Calculated properties

crystal	symmetry	case	theory	shortest N-Cu distance [Å]
Cu	Fm-3m	Zr-N pair (Zr on Cu's site and interstitial N), 108-site supercell, 4.11 Å apart, sharing 1 host neighbour, N beside 6 Cu	r²SCAN	1.89